Computed values

## Ta2WMn [Fm-3m]
WC results
mean density of states in a window of roughly ±0.4 eV centred on E$_{F}$: 0.637 states/eV per atom

## cubic Laves phase Cr$_{2}$Nb, tantalum substitutional on chromium (Ta$_\text{Cr}$), 1 in 16
r2SCAN results
mean density of states in a window of roughly ±0.4 eV centred on E$_{F}$: 0.947 states/eV per atom

## hexagonal Mo$_{2}$TiWTe$_{8}$ [P$\bar{6}$m2, no. 187]
r²SCAN+SOC results
mean density of states in a window of roughly ±0.4 eV centred on E$_{F}$: 0.236 states/eV per atom

## tetragonal Sn$_{2}$YMg [I4/mmm, no. 139], neutral tin self-interstitial (Sn$_\text{i}$), 36-atom cell
mBEEF results
mean density of states in a window of roughly ±0.4 eV centred on E$_{F}$: 0.451 states/eV per atom